Calculated properties

Crystal	Space group	Theory	Result
Ag2HgIBr3	Cm	r²SCAN+rVV10	theoretical least direct gap with spin-orbit coupling 1.06 eV
A15 V3Sb	-	r²SCAN	mean Bader basin volume (V) 12.2 Å³; mean Bader basin volume (Sb) 22.5 Å³
C16H16CoN2O4	P-1	r²SCAN+rVV10	electron mass (at 7° from [011]) 1.1 m_e; electron mass (at 18° from the normal to the bc plane) 3.7 m_e; electron mass (at 8° from [1−11]) 8.2 m_e
ZnIr4Ca2As3	P-4m2	r²SCAN	interband ε2 (0.5 eV) 34; interband ε2 (0.75 eV) 33; interband ε2 (1 eV) 34; interband ε2 (1.25 eV) 31; interband ε2 (1.5 eV) 21; interband ε2 (2 eV) 21